Calculations on the [Cd(C3H2O4)(OH)(H2O)4]⁻ anion in water (octahedral, singlet, ligand bound by 1 carboxyl O; ligand, in any protonation state: malonate) with ωB97M-V/SMD//B3LYP-D4 with 12 explicit outer waters yield a net intrinsic atomic orbital charge of the outer-sphere water molecules of -0.34 e. Calculations on the aqueous species TiF(OH)(H2O)4⁺ (octahedral, doublet) with ωB97M-V/SMD//B3LYP-D4 with 12 explicit outer waters yield a net intrinsic atomic orbital charge of the outer-sphere water molecules of 0.37 e. With ωB97M-V/SMD//B3LYP-D4 with 12 explicit outer waters, we obtain for [Mn(NH3)5(H2O)]³⁺(aq) (octahedral, quintet) a net intrinsic atomic orbital charge of the outer-sphere water molecules of 0.44 e. With ωB97M-V/SMD//B3LYP-D4 with 12 explicit outer waters, we obtain for aqueous [Ti(C5H7O2)(H2O)4]²⁺ (octahedral, doublet, ligand bound by 2 carbonyl O; ligand, in any protonation state: acetylacetonate) a net intrinsic atomic orbital charge of the outer-sphere water molecules of 0.59 e. With ωB97M-V/SMD//B3LYP-D4 with 12 explicit outer waters, we obtain for the [Au(C3H3N2)2]⁻ anion in water (linear, singlet, ligand bound by 2 ring N; ligand, in any protonation state: imidazole) a net intrinsic atomic orbital charge of the outer-sphere water molecules of -0.31 e. With ωB97M-V/SMD//B3LYP-D4 with 12 explicit outer waters, we obtain for aqueous [VO(C2H4NO2)(H2O)3]⁺ (octahedral, doublet, ligand bound by 1 amine N and 1 carboxyl O; ligand, in any protonation state: glycinate) a net intrinsic atomic orbital charge of the outer-sphere water molecules of 0.34 e. Calculations on the uncharged aqueous species [Ce(C2H5O7P2)(OH)(H2O)4] (dodecahedral, singlet, ligand bound by 3 phosphoryl O, protonated at alcohol O and phosphoryl O; ligand, in any protonation state: 1-hydroxyethane-1,1-diphosphonate) with ωB97M-V/SMD//B3LYP-D4 with 12 explicit outer waters yield a net intrinsic atomic orbital charge of the outer-sphere water molecules of 0.22 e. Calculations on aqueous [Al(C3H2O4)3]³⁻ (octahedral, singlet, ligand bound by 6 carboxyl O; ligand, in any protonation state: malonate) with ωB97M-V/SMD//B3LYP-D4 with 12 explicit outer waters yield a net intrinsic atomic orbital charge of the outer-sphere water molecules of -0.72 e. With ωB97M-V/SMD//B3LYP-D4 with 12 explicit outer waters, we obtain for aqueous [Cu(C6H6NO6)(H2O)2]⁻ (octahedral, doublet, ligand bound by 1 amine N and 3 carboxyl O; ligand, in any protonation state: nitrilotriacetate) a net intrinsic atomic orbital charge of the outer-sphere water molecules of -0.25 e. With ωB97M-V/SMD//B3LYP-D4 with 12 explicit outer waters, we obtain for the uncharged aqueous species [Zn(C5H7NO4)(H2O)4] (octahedral, singlet, ligand bound by 1 amine N and 1 carboxyl O; ligand, in any protonation state: L-glutamate) a net intrinsic atomic orbital charge of the outer-sphere water molecules of -0.18 e. Calculations on [Ti(C6H4O2)2(OH)2]2− in water (octahedral, singlet, ligand bound by 4 phenolic O; ligand, in any protonation state: catecholate) with ωB97M-V/SMD//B3LYP-D4 with 12 explicit outer waters yield a net intrinsic atomic orbital charge of the outer-sphere water molecules of -0.63 e.